Calculated properties

* Cu2Ga2Se3S (C2), under 3 GPa pressure: HSE06 d_max from S to its first coordination shell 2.292 Å, dilatation ΔV/V -3.909 %
* BaAg2GeSSe3 (P1), -1% uniaxial strain along [100]: HSE06 d_max from S to its first coordination shell 2.778 Å, mean transverse strain ε_trans 0.295 %